First-principles data

tantalum at the [11̄0] tilt Σ11 (332) symmetric coincidence-site-lattice grain boundary in FCC Cu, solute coverage of one atom per 1.20 nm²
functional: r²SCAN
remark: this method missed its lab check
E_seg at the most favorable segregation site, relative to a substitutional site in bulk Cu (negative if bound): -0.42 eV